First-principles data

Crystal, Symmetry, Case, Theory, Remark, Specific surface energy [J/m2]
(1 1 0) antifluorite Mg2Sn surface, -, film 14.3 angstroms in thickness, LDA, doubtful: it includes the strain energy of another functional's geometry, 0.70
(1 0 0) Co2GeSi surface, "P21, #4", film 8.9 angstroms in thickness, LDA, -, 1.96
(0 0 1) scheelite-type RbTcO4 surface, -, film 9.8 angstroms in thickness, PET-OMat-S (machine-learned potential), -, 0.12
Co3Cu2, Immm, "(001) surface, 6.3 Å film", MACE-MPA-0 (machine-learned potential), -, 1.57